Computed values

Compound  Symmetry  Functional  Remark  net magnetization [Bohr magnetons per atom]
CaNb₂N₄  No. 13  r²SCAN+rVV10  -  0.00
ZnCr₂Se₂S₂  No. 216  r²SCAN  -  0.00
CrSF  Pmmn  r²SCAN+rVV10  the magnetic order is undecided  0.00
RaAg2Hg2S4  P4/nbm  r²SCAN+rVV10  -  0.00
BaIr₂GeSi  No. 129  r²SCAN  -  0.00
LuNi₂O₄  No. 88  r²SCAN  -  0.14
HgIBr  Cmc21  r²SCAN+rVV10  -  0.00
TcO(SeO4)·H2O  C2  r²SCAN  -  0.00
LiPaO₃  No. 148  r²SCAN  -  0.00
Zr₃O₄TeS  No. 129  r²SCAN+rVV10  -  0.00
KTiVO5  P21/c  r²SCAN+rVV10  -  0.00
YbBeO2  I-42d  r²SCAN  -  0.00